Simulation summary

Ti (P63/mmc), substitutional lithium atom / r2SCAN / Li site moment, m(Li): 0 μ_B / relaxation volume: -1.8 Å3 / closest Li-Ti contact: 2.87 Å